r2SCAN+D4 run on Y₂HfC₂ (P3̄m1, #164) finished: heat of formation = -0.65 eV atom⁻¹
r2SCAN run on La₃BeTiTe₃S₄ (P6₃, #173) finished: heat of formation = -1.77 eV atom⁻¹
r2SCAN+rVV10 run on MgIn₂SiP₄ (I4̄, #82) finished: heat of formation = -0.42 eV atom⁻¹
r2SCAN+U run on Ni₃Au₆O₁₄ (R3̄, #148), without spin polarization finished: heat of formation = -0.34 eV atom⁻¹
PBEsol run on LaZnAl₃As₄O (P3m1, #156) finished: heat of formation = -1.00 eV atom⁻¹
r2SCAN run on Pd₃SnO₈ (P2₁/c, #14) finished: heat of formation = -0.78 eV atom⁻¹
r2SCAN run on ZrCuAl₄ (I4/mmm, #139) finished: heat of formation = -0.42 eV atom⁻¹
r2SCAN+U run on Rb₃LaMo₂O₈ (P2₁, #4) finished: heat of formation = -2.35 eV atom⁻¹
PBEsol run on ScW₂C₃ (P6₃/mmc, #194) finished: heat of formation = -0.15 eV atom⁻¹
HSE06+D3 run on Zn₂BeO₃ (Cmc2₁, #36) finished: heat of formation = -1.97 eV atom⁻¹
r2SCAN+rVV10 run on In₂Te (P4/nmm, #129) finished: heat of formation = -0.18 eV atom⁻¹ [experiment: In2Te (orthorhombic, Pnnm): formation enthalpy = -79.9 kJ/mol (298 K)]
r2SCAN run on TbReCo (P3m1, #156) finished: heat of formation = -0.12 eV atom⁻¹
r2SCAN+rVV10 run on Ge₅Te₄I (I4/mmm, #139) finished: heat of formation = 0.06 eV atom⁻¹
HSE06 run on AgZn2AuO4 (C2/m) finished: heat of formation = -0.74 eV atom⁻¹
r2SCAN+rVV10 run on PtGeSe (Pca2₁, #29) finished: heat of formation = -0.62 eV atom⁻¹
r2SCAN+rVV10 run on K3NaMg2Si2O8 (Pc) finished: heat of formation = -2.71 eV atom⁻¹
r2SCAN run on InSb₂Se₄I (C2/m, #12) finished: heat of formation = -0.42 eV atom⁻¹
r2SCAN run on CaGeN₂ (P2₁2₁2₁, #19) finished: heat of formation = -0.79 eV atom⁻¹
r2SCAN run on HoTe (P63/mmc) finished: heat of formation = -1.50 eV atom⁻¹
r2SCAN run on Ac₂Sb₃S₂ (Cmcm, #63) finished: heat of formation = -1.48 eV atom⁻¹
r2SCAN+rVV10 run on BiSbTe₂Se₂ (Cm, #8) finished: heat of formation = -0.23 eV atom⁻¹
HSE06+D3 run on Rb₂Na₂Sn₂Sb₂BrCl (R3m, #160) finished: heat of formation = -0.98 eV atom⁻¹
r2SCAN+rVV10 run on ZnAl2B6 (P6/mmm) finished: heat of formation = 0.02 eV atom⁻¹
r2SCAN+rVV10 run on ordered Mg₀.₅Zn₀.₅S (P4̄m2, #115) finished: heat of formation = -1.29 eV atom⁻¹